r²SCAN predicts that HfInSe2 (space group R-3m) has a formation energy from the elements of -1.09 eV/atom.

PET-OMat-S (machine-learned potential) gives B4N2PSb (space group #8) (remark: doubtful: it includes the strain energy of another functional's geometry) a formation energy from the elements of 0.04 eV/atom.